First-principles data

crystal & system & theory & remark & result \\
\hline
clean (-111) face of HfO2 in the monoclinic phase & C atom (bonded to 3 H and Pt; one of 2 alike) of intact adsorbed Pt(MeCp)Me3, adsorbed at a surface density of 0.76 × 10¹⁴ per cm² & HSE06 ΔSCF on r²SCAN+rVV10 geometries & its lab check passed, but had no case like this & core-level C 1s binding energy (from the vacuum level of the adsorbate-free surface, calibrated to one measured line) 289.32 eV \\
isolated Pd adatom on Rh(100) & - & r²SCAN+rVV10 & the program warned about an electronic state & distance to the nearest Rh atom (at its lowest site) 2.61 Å; height above the clean surface's outermost atom (at its lowest site) 1.78 Å; Bader charge (at its lowest site) -0.07 e; magnitude of its Hirshfeld spin moment (at its lowest site) 0.00 μB \\